Simulation summary

According to r2SCAN, monoclinic strontium scandium oxide SrSc$_4$O$_6$ [C2/m] has a net magnetization of 0.00 Bohr magnetons per atom.